Computed values

r2SCAN predicts that ScAu2 in I4/mmm has a bulk modulus B of 132 GPa.
r2SCAN gives Sr2CuO2Br in R-3m a bulk modulus B of 53 GPa.